Calculated properties

According to r2SCAN meta-GGA, a neutral missing Te atom in HfSnS2Te2 in P-3m1 (vs. pure elements, 24 atoms/cell) (remark: doubtful: it includes the strain energy of another functional's geometry) has an energy of formation of 3.09 eV.
According to HSE06+D3, an isolated sheet of InBiS in C2/m (layer count 2) has a mean NN distance of 2.656 Å, a vertical height h between the lowest and highest atoms of 8.820 Å and an average interlayer spacing of 5.725 Å.
At the r2SCAN meta-GGA level, the (100) surface of InAl4P4As in Imm2 (film thickness 7.9 Å) shows a computed Eg of 1.53 eV.
At the r2SCAN meta-GGA level, Fr2NaFeCl6 in Fm-3m (remark: doubtful) shows a harmonic mean of the directional hole effective masses of 2.166 m_0.
At the HSE12s level, the (10-10) surface of MoPd2Au2 in P-3m1 (9.7 Å film) shows a density of states N(E) averaged over approximately EF ± 0.2 eV of 0.439 states/eV per atom.
According to r2SCAN+rVV10, an isolated sheet of PtPd2Te3Se3 in R3 (layer count 4) has a cleavage energy of 0.71 J/m^2.
According to HSE06 hybrid DFT, the (001) surface of Pd8GaGe2 in Immm (17.4 Å film) has a density of states N(E) averaged over approximately EF ± 0.2 eV of 0.264 states/eV per atom.
According to HSE06 hybrid DFT, hafnium germanate in P4/nbm has a unit-cell edge length a of 5.101 Å, a length of lattice vector c of 4.686 Å, a density of 8.583 g/cm3, a mean NN distance of 1.848 Å and a smallest interatomic separation of 1.779 Å.
According to r2SCAN meta-GGA, BaCaZnAs2 in Cmc21 (remark: doubtful: it includes the strain energy of another functional's geometry) has a formation energy per atom of -1.19 eV atom⁻¹.
At the r2SCAN+D3(BJ) level, the (11-20) surface of Zr4AsN2S in P-6m2 (film thickness 6.8 Å) shows a work function φ of 3.29 eV.
At the optPBE-vdW level, an isolated sheet of MoReS3Se in Cm (layer count 1) shows a density of states N(E) averaged over approximately EF ± 0.2 eV of 0.560 states/eV per atom.
According to HSE06 hybrid DFT, the (10-10) surface of RhPd in P-3m1 (film thickness 9.4 Å) has a work function φ of 5.08 eV.
At the r2SCAN meta-GGA level, a (11-20) film of Ca2SF2 (about 10 Å thick (on the ordered crystal's own axes)) shows a computed minimum direct energy gap of 3.574 eV.
At the HSE06+D3(BJ) level, a neutral In vacancy in InGa3Se2S2 in P-3m1 (48-atom cell, from the pure elements) (remark: doubtful: it includes the strain energy of another functional's geometry) shows an energy of formation of 3.37 eV.
According to MS-B86bl, the (100) surface of FeCoPtNi in I-4m2 (film thickness 5.5 Å) has a density of states N(E) averaged over approximately EF ± 0.2 eV of 0.905 states/eV per atom, a spin polarization P close to the Fermi level of -55.64 % and a maximum spin magnetic moment on a single atom of 3.197 μ_B.
According to MACE-MPA-0 (machine-learned potential), Y3Pt2AuZn3 in P-62m has a formation energy per atom of -0.88 eV atom⁻¹.
At the DFT (PBEsol) level, MnCo5Ga2 in I4/mmm shows a volume of 11.2 A^3/atom.
According to DFT (PBEsol), the (110) surface of Y3Ru2Au in P4/mmm (4.8 Å film) (remark: doubtful) has a density of states N(E) averaged over approximately EF ± 0.2 eV of 0.712 states/eV per atom.
At the TM level, V substituting for Sn in MgGa2SnN4 in I-42m (1 in 4) (remark: doubtful: it includes the strain energy of another functional's geometry) shows a substitution energy E_sub of -1.40 eV.
According to DFT (PBEsol), the (11-20) surface of NaCd4As3 in R-3m (film thickness 11.1 Å) has a density of states N(E) averaged over approximately EF ± 0.2 eV of 0.092 states/eV per atom.
According to MACE-MPA-0 (machine-learned potential), Sr2Cu3S2O3 in Imm2 has a highest Γ-point phonon frequency of the simulation cell of 458.8 cm⁻¹.
According to BEEF-vdW, N substituting for O in La2O in P4/mmm (1 in 8) has a density of states N(E) averaged over approximately EF ± 0.4 eV of 0.955 states/eV per atom.
According to DFT-LDA, TiMoC2 in R-3m has a computed Eg of 0.00 eV.
According to r2SCAN-L, rhombohedral LaCuO3 has a density of states N(E) averaged over approximately EF ± 0.4 eV of 0.259 states/eV per atom.
According to DFT-LDA, a P-on-Se substitution in Cd2GeSe4 in I-4 (site fraction 1/20) has a computed widest DOS gap near the Fermi level EF of 0.332 eV and a computed highest occupied to lowest unoccupied eigenvalue gap of 0.332 eV.
At the SevenNet-0 (machine-learned potential) level, As substituting for Se (site 2 of 2) in Ti3S4Se2 in P3m1 (1 in 8) (remark: doubtful: it includes the strain energy of another functional's geometry) shows a substitution energy E_sub of 1.37 eV.
At the PET-OMat-S (machine-learned potential) level, Ti6BSb2 in P-62m shows an incompressibility of 120 GPa.
According to PET-MAD-S 1.6 (machine-learned potential), the (001) surface of Nb4InTe4Se4 in F-43m (film thickness 16.5 Å) has an E_surf of 0.17 J/m^2.
At the HISS level, the (101) surface of delta′-dititanium nitride in I41/amd (film thickness 7.4 Å) shows a density of states N(E) averaged over approximately EF ± 0.2 eV of 0.487 states/eV per atom.
According to r2SCAN meta-GGA, a P-on-O substitution (site 1 of 4) in vesignieite (BaH2Cu3V2O10) in C2/m (site fraction 1/20) (remark: not the ground state) has a substitution energy E_sub of 4.24 eV.
At the r2SCAN meta-GGA level, CeAgSi2 in Cmcm shows a density of states N(E) averaged over approximately EF ± 0.2 eV of 1.026 states/eV per atom, a spin polarization P close to the Fermi level of 64.47 % and a maximum spin magnetic moment on a single atom of 0.719 μ_B.
At the r2SCAN+D3(BJ) level, a neutral S vacancy (site 2 of 4) in WMo2S6 in Cm (36-atom cell, from the pure elements) shows an energy of formation of 3.28 eV.